DFT results

formula	space group	system	functional	remark	result
Sr₇Hf(BO₃)₆	R3̄, no. 148	substitutional silicon impurity at the boron site	r2SCAN with HSE06 band edges	-	zero-phonon energy for hole capture at a centre of charge -1 4.15 eV; d_FC (hole capture, initial charge state -1) 1.38 eV; ⟨ħω⟩ (h⁺ capture, initial q = -1) 78 meV; lower bound on the electron–phonon coupling strength (Huang–Rhys S) for hole capture at defect charge -1 17.6; classical activation barrier to radiationless hole capture at a centre of charge -1 1.39 eV; free-to-bound emission peak (radiative hole capture, initial q = -1) 2.77 eV
Sr₅P₈	C2/m, no. 12	self-localized electron	r2SCAN+rVV10	no self-trapped carrier was found	E_trap 0.00 eV
SbO₂F	Cc, no. 9	missing antimony atom	r2SCAN with HSE06 band edges	further charges may be stable	(0/-) level relative to the valence band maximum 2.54 eV; (0/-) level's depth below the conduction band minimum 0.69 eV; (-/3-) level relative to the valence band maximum 3.12 eV; (-/3-) level's depth below the conduction band minimum 0.11 eV
C14H28Cu2O20	P-1	(011) surface, ending in H (out of H3O2) over half a plane of O, 2 H (out of H4O), H, H2O (out of H4O), half a plane of O, CuO, O, H, H2O2 (out of H3O2) and H	r2SCAN+rVV10	-	μ_loc (topmost Cu atoms) 0.70 μ_B
MgVAlO₄	I4₁/amd, no. 141	chemically disordered alloy	r2SCAN+U	-	site-averaged size of the atomic-sphere spin moment on vanadium 1.52 μ_B
HoCuAl	P6̄2m, no. 189	(101̄0) slab, top layer Ho, then Cu	r2SCAN	-	γ_surf 1.59 J m⁻²
monoclinic Sr₂ScSbO₆	-	missing antimony atom, in the growth environment that most promotes this defect	r2SCAN with HSE06 band edges	further charges may be stable	formation energy (E_F = E_g/2) 3.52 eV
LaTa₃O₉	Pnma, no. 62	substitutional manganese impurity at the tantalum site, 4a site (0, 0, 0), most favorable growth conditions for the defect	r2SCAN with HSE06 band edges	further charges may be stable	formation energy (charge 0, Fermi level at VBM) 1.57 eV; formation energy (charge -1, Fermi level at VBM) 2.17 eV; formation energy (charge -2, Fermi level at VBM) 4.93 eV; formation energy (charge -3, Fermi level at VBM) 8.52 eV
CuZn2GaS4	I-42m	neutral S vacancy, S-rich	r2SCAN	-	defect formation enthalpy ΔH_f 3.54 eV
Ca₃Al₂O₆	I4/mmm, no. 139	substitutional iron impurity at the aluminum site	HSE06	-	(+/0) level relative to the valence band maximum 0.26 eV; (+/0) level's depth below the conduction band minimum 3.94 eV; (0/-) level relative to the valence band maximum 2.71 eV; (0/-) level's depth below the conduction band minimum 1.50 eV; (-/2-) level relative to the valence band maximum 3.77 eV; (-/2-) level's depth below the conduction band minimum 0.44 eV
Ag₂AlBS₄	I4̄, no. 82	(102) slab, top layer 2 S, then Ag₂AlBS, from the bulk band edges	r2SCAN	-	electron affinity 3.59 eV
Cs₃Al₂Sb₃	P2₁/m, no. 11	substitutional magnesium impurity at the aluminum site	r2SCAN+rVV10 with HSE06 band edges	further charges may be stable	(0/-) level relative to the valence band maximum 0.25 eV; (0/-) level's depth below the conduction band minimum 1.01 eV
Sb₂F₁₃	P1̄, no. 2	(012) slab, top layer Sb, then F	r2SCAN+rVV10	The work function lies outside the usual range, so it may be wrong	vacuum work function 10.44 eV
CsK₂	P6₃/mmc, no. 194	(101̄0) slab, top layer Cs₂K, then 2 K	r2SCAN	-	γ_surf 0.10 J m⁻²
SrLaAsSe	R3m, no. 160	lanthanum antisite on the strontium site, in the growth environment that most promotes this defect	r2SCAN+rVV10 with HSE06 band edges	-	formation energy (charge +1, Fermi level at VBM) -1.27 eV; formation energy (charge 0, Fermi level at VBM) 0.08 eV
Si2ON2	Cmc21	(100) surface, ending in half a plane of O over Si, from the bulk band edges	r2SCAN	-	valence band maximum below the vacuum level 10.57 eV